At the r2SCAN level, Ca3Pd3Sn [Cmcm] shows a spectral extent of optical hyperbolicity of 0.00 eV and an average imaginary part of the interband relative permittivity (800–2500 nm) of 37.